Computed values

DFT (r2SCAN) predicts that Ni3Mo5N8 (space group P63/mmc) has a density ρ of 8.24 g/cm³, an E_hull (compound itself excluded from the hull) of 91 meV/atom, an atomization energy per atom of 5.35 eV/atom and a DOS at the Fermi level of 0.32 per eV per atom.
DFT (r2SCAN) predicts that Sc2RhO5 (space group C2/m, No. 12) has a formation energy per atom of -2.70 eV/atom.
DFT (r2SCAN) gives AlHfBO5 (space group P21/c, No. 14) a volume per atom of 9.7 Å³/atom.
DFT (r2SCAN) gives Co2TiIn (space group P63/mmc, No. 194) a calculated band-gap energy of 0.00 eV.
hybrid DFT (HSE06) predicts that Sc3MoN4 (space group P2/c, No. 13) has a calculated E_g (direct) of 1.46 eV.
DFT (r2SCAN) predicts that MgW2MoN6 (space group P1) has a total magnetic moment per atom of 0.00 μ_B/atom.
DFT (r2SCAN) predicts that CaRuO4 (space group Pbcn, No. 60) has a density ρ of 4.32 g/cm³ and an atomization energy per atom of 5.11 eV/atom.
G₀W₀@r2SCAN (with r2SCAN's spin-orbit coupling added) gives AsSe2 (space group C2) a calculated smallest direct gap from G0W0 with spin-orbit coupling of 1.83 eV and a calculated difference between the direct and fundamental band gaps (G0W0+SOC) of 0.12 eV.
DFT-PBEsol gives the (11-20) surface of BaCoPd4 (space group P-6m2, No. 187) a work function of 3.87 eV.
DFT (r2SCAN) predicts that Mn23B6 (space group Fm-3m) has a volume per atom of 11.2 Å³/atom.
DFT (r2SCAN) gives SrRu2S5 (space group Cmc21, No. 36) a formation energy per atom of -1.06 eV/atom.
DFT (r2SCAN) predicts that Tl2WSe4 (space group C2, No. 5) has a formation energy per atom of -0.44 eV/atom.
DFT (r2SCAN) predicts that the (311) surface of FeNi2 (space group Cmmm, No. 65) has a work function of 4.98 eV.
DFT (r2SCAN) gives YPaIr (space group Pnma, No. 62) a formation energy per atom of -0.70 eV/atom.
DFT (r2SCAN) gives Re4Os5B (space group P-3m1, No. 164) a volume per atom of 13.5 Å³/atom.
PBE0 gives beta-HfB2O5 a calculated band-gap energy of 7.06 eV.